First-principles data

formula; space group; system; theory; remark; result
TiZrSnS6; -; 2D sheet; PBEsol; -; "mean NN distance 2.458 angstrom; geometric thickness (center to center of the outermost atoms) 3.132 angstrom; unit cell dimension a 3.551 angstrom; lattice parameter b 18.61 angstrom; average nearest-neighbor distance around Sn (CN = 6) 2.563 angstrom; average nearest-neighbor distance around Zr (CN = 6) 2.546 angstrom"
monoclinic SnPtS3Se; Pm; -; PET-OMAD-S+D3(BJ) (machine-learned potential); -; B0 60 GPa
stannite CuZn2GaSe4; I-42m; Mg substituting for Cu, 1 in 4; PBE; doubtful: it includes the strain energy of another functional's geometry; substitutional energy -0.7 eV
rhombohedral CdHgSSe; R3m; (11-20) surface plane, 6.4 Å film; PET-OMat-S (machine-learned potential); -; surface energy σ 0.2 J m-2
C40 VSi2; P6_422; -; r2SCAN; -; N(E) within ~0.2 eV of EF 0.556 states/eV per atom
trigonal ordered Hf0.5Ti0.5Se2; P-3m1; neutral interstitial O, 24-atom cell, from the pure elements; r²SCAN+D3(BJ); -; E_f -1.7 eV
GeSi2N4; I-42d; Al substituting for Ge, 1 in 4; PBEsol; doubtful: it includes the strain energy of another functional's geometry; substitutional energy -1.2 eV
ScInN2; Amm2; neutral In vacancy (site 2 of 3), 24-atom cell; PBE; doubtful: the moment doesn't fit the electron count, so bands are partly filled on this k-mesh; "total spin magnetic moment of the cell 0.736 Bohr magnetons; largest local magnetic moment (spin contribution) 0.103 Bohr magnetons"